First-principles data

| Crystal | Symmetry | Method | Result |
|---|---|---|---|
| Tb2InGe2 | P4/mbm | r2SCAN | resistivity times mean free path along worst axis 23.3 ×10⁻¹⁶ Ω m² |
| Sc3Cu4Ga2 | C2/m | r2SCAN | resistivity times mean free path along worst axis 21.5 ×10⁻¹⁶ Ω m² |
| tetragonal TiNi₆Ge | P4/mmm, tetragonal | r2SCAN | resistivity times mean free path along worst axis 31.6 ×10⁻¹⁶ Ω m² |
| orthorhombic LiAmO₂ | Pnma, orthorhombic | r2SCAN | resistivity times mean free path along worst axis 191 ×10⁻¹⁶ Ω m²; spin polarisation of current 100 % |
| tetragonal La₂TiPd₃Ge₄ | P4̄m2, tetragonal | r2SCAN | resistivity times mean free path along worst axis 165 ×10⁻¹⁶ Ω m² |
| tetragonal Y₂NbPt₉ | P4/mmm, tetragonal | r2SCAN | resistivity times mean free path along worst axis 27.2 ×10⁻¹⁶ Ω m² |
| rhombohedral Mg₂Ni₃Sb | R3̄m, rhombohedral | r2SCAN | resistivity times mean free path along worst axis 19.8 ×10⁻¹⁶ Ω m² |
| trigonal Y₂Ni₃PtIn₂ | P3m1, trigonal | r2SCAN | resistivity times mean free path along worst axis 17.9 ×10⁻¹⁶ Ω m² |
| CaY2Pt9 | R-3m | r2SCAN | resistivity times mean free path along worst axis 20.0 ×10⁻¹⁶ Ω m² |
| orthorhombic ZnNi₄O₆ | Cmcm, orthorhombic | r²SCAN+U | resistivity times mean free path along worst axis 97.0 ×10⁻¹⁶ Ω m²; spin polarisation of current 100 % |
| hexagonal ordered LaNiSb₀.₅As₀.₅ | P6̄m2, hexagonal | r2SCAN | resistivity times mean free path along worst axis 76.0 ×10⁻¹⁶ Ω m² |
| rhombohedral Sc₄Au₃Ga | R3̄m, rhombohedral | r2SCAN | resistivity times mean free path along worst axis 16.5 ×10⁻¹⁶ Ω m² |
| orthorhombic HfVAs | Pnma, orthorhombic | r2SCAN | resistivity times mean free path along worst axis 41.6 ×10⁻¹⁶ Ω m² |
| orthorhombic Y₂Cu₃ | Cmcm, orthorhombic | r2SCAN | resistivity times mean free path along worst axis 27.4 ×10⁻¹⁶ Ω m² |
| tetragonal Y₄TlIn₃ | P4/mmm, tetragonal | r2SCAN | resistivity times mean free path along worst axis 26.6 ×10⁻¹⁶ Ω m² |
| tetragonal Ga₂GeTe₄ | I4̄2m, tetragonal | r²SCAN+rVV10 | resistivity times mean free path along worst axis 348 ×10⁻¹⁶ Ω m² |
| tetragonal Sr₂PdPt₃In₄ | P4̄m2, tetragonal | r2SCAN | resistivity times mean free path along worst axis 31.9 ×10⁻¹⁶ Ω m² |
| hexagonal YPt₂Ga₃ | P6/mmm, hexagonal | r2SCAN | resistivity times mean free path along worst axis 14.3 ×10⁻¹⁶ Ω m² |
| rhombohedral Mg₆PtAu₁₂ | R3̄, rhombohedral | r2SCAN | resistivity times mean free path along worst axis 19.5 ×10⁻¹⁶ Ω m² |
| monoclinic PtSnTe₄ | P2/m, monoclinic | r²SCAN+rVV10 | resistivity times mean free path along worst axis 56.3 ×10⁻¹⁶ Ω m² |
| tetragonal Zr₃Cu₂ | I4/mmm, tetragonal | r2SCAN | resistivity times mean free path along worst axis 27.3 ×10⁻¹⁶ Ω m² |
| tetragonal Y₂ZnGa₅ | I4mm, tetragonal | r2SCAN | resistivity times mean free path along worst axis 18.0 ×10⁻¹⁶ Ω m² |
| orthorhombic Ac₂Ni₂In | Cmmm, orthorhombic | r2SCAN | resistivity times mean free path along worst axis 26.9 ×10⁻¹⁶ Ω m² |
| orthorhombic Ca₃Pt₄Zn₄ | Immm, orthorhombic | r2SCAN | resistivity times mean free path along worst axis 22.2 ×10⁻¹⁶ Ω m² |